Q: What does PBEsol ΔSCF on r²SCAN+rVV10 geometries give for a surface Rh atom (bonded to 9 Rh, and to C and Al of the adsorbate; 0.2 Å above the adsorbate-free surface's top heavy atom) beside reacted AlMe2Cl (split into CH3AlCl (on Rh) and CH3 (on Rh)) on adsorbate-free Rh (111) facet (adsorbate coverage of 1.01 per nm²) (remark: its lab check passed, but had no case like this; other products may be lower)?
A: The Rh 3d5/2 core-level binding energy relative to EF (calibrated against one experimental peak) is 307.09 eV and the XPS chemical shift of Rh 3d5/2 from the substrate component is -0.13 eV.